Calculated properties

When intermetallic TaIr in #62 is calculated with GGA-PBE, the net magnetic moment μ is 0.00 μ_B/atom.
We ran r²SCAN+U on Ra3BaCo4O12 (radium barium cobalt oxide) in #44 (remark: the magnetic order is undecided) and found that its net magnetic moment μ is 0.00 μ_B/atom.
We ran r²SCAN on NaSbSe2 in #9 and found that its net magnetic moment μ is 0.00 μ_B/atom.
When FeOCl·2H2O in #1 is calculated with r²SCAN, the net magnetic moment μ is 0.00 μ_B/atom.